ωB97M-V//r²SCAN+rVV10 gives the reaction Al(OiPr)2* + F* → Al vacancy + AlF(OiPr)2(g) at a top Al atom (originally bonded to 3 O and 3 F) on fluorinated α-Al2O3(0001), with 15.3 F per nm² (1.37 nm² cell) (remark: not checked against measurements; a state may be metastable) a desorption energy (E_des) of the etch product of 4.60 eV.